{"formula": "a-SiO2 with an OH site density of 4.1 sites/nm²", "case": "reaction Ru(tmm)(CO)3 → Ru(tmm)(CO)2* + CO (Ru(tmm)(CO)3 = tricarbonyl(trimethylenemethane)ruthenium) at a full inhibitor layer of HCOOH (bound by HCOOH + OH* → CHO2* + H2O; 4.1 per nm²), 1.45 nm² periodic slab, gas held at 10 Pa", "xc": "transition-state theory on r2SCAN+rVV10", "remark": "not checked against measurements; one patch of a glass that a learned potential made; the separated products may be too high; the slab has a lower form; with estimated vibrations", "Arrhenius desorption energy E_des of the gaseous product, T = 250 °C [eV]": 0.24, "log10(ν_des / s⁻¹) of the gaseous product at 250 °C": 15.1, "250 °C desorption rate constant of the gaseous product, as log10(k/s⁻¹)": 12.8}
{"formula": "a-Ta2O5 with an OH site density of 4.7 sites/nm²", "case": "reaction O-H* + Hf(NEtMe)4 → O-Hf(NEtMe)3* + HNEtMe (Hf(NEtMe)4 = tetrakis(ethylmethylamido)hafnium), 1.27 nm² periodic slab, gas held at 10 Pa", "xc": "transition-state theory on HSE06-D3(BJ)//r2SCAN+rVV10", "remark": "not checked against measurements; an upper limit; one patch of a glass that a learned potential made; the slab has a lower form", "Arrhenius desorption energy E_des of the gaseous product, T = 250 °C [eV]": 0.91, "250 °C desorption rate constant of the gaseous product, as log10(k/s⁻¹)": 9.5}
{"formula": "a-HfO2 with an OH site density of 6.7 sites/nm²", "case": "reaction [C2H3O2]* + Ru(tmm)(CO)3 → [C2H3O2]Ru(tmm)(CO)2* + CO (Ru(tmm)(CO)3 = tricarbonyl(trimethylenemethane)ruthenium) at a full inhibitor layer of acetic acid (bound by AcOH + OH* → C2H3O2* + H2O; 6.7 per nm²), 1.19 nm² periodic slab, gas held at 10 Pa", "xc": "transition-state theory on rev-vdW-DF2//r2SCAN+rVV10", "remark": "not checked against measurements; one patch of a glass that a learned potential made; with estimated vibrations", "Arrhenius desorption energy E_des of the gaseous product, T = 250 °C [eV]": 0.17, "250 °C desorption rate constant of the gaseous product, as log10(k/s⁻¹)": 12.2}
{"formula": "clean Ru(0001) surface", "case": "reaction C6H13S* + H2 → HexSH + H* at a full inhibitor layer of hexanethiol (bound by HexSH → C6H13S* + ½ H2; 5.7 per nm²), 1.57 nm² periodic slab, gas held at 10 Pa", "xc": "transition-state theory on rev-vdW-DF2//r2SCAN+rVV10", "remark": "r2SCAN+rVV10 missed its lab check on layers' densities and losses", "Arrhenius desorption energy E_des of the gaseous product, T = 250 °C [eV]": 1.07, "250 °C desorption rate constant of the gaseous product, as log10(k/s⁻¹)": 9.1}